Calculated properties

At the DFT-PBEsol level, rock-salt VC [Fm-3m] (-0.8% biaxial strain in the (001) plane) shows a DOS near E$_{F}$ (about ±0.2 eV) of 0.541 states/eV per atom, an avg. Fermi velocity v$_{F}$ of 4.811 10⁵ m/s, an E$_{strain}$ of 3.274 meV per atom and an average in-plane normal stress (+ tensile, − compressive) of -6.529 GPa. At the GW (G0W0 from PBE) level, monoclinic rubidium hydroxide [P2$_{1}$/m] shows a calculated energy gap of 5.8 eV. At the DFT-r2SCAN level, hexagonal-diamond germanium (strained +1.2% in shear between [11$\bar{2}$0] and [0001]) shows an E$_{strain}$ of 0.587 meV per atom and a shear stress component of 0.532 GPa. At the PET-OMAD-S+D3(BJ) (machine-learned potential) level, cubic caesium bismuthide [Fm$\bar{3}$m] (pressurized to 2 GPa) shows an atomic volume of 39 Å³/atom.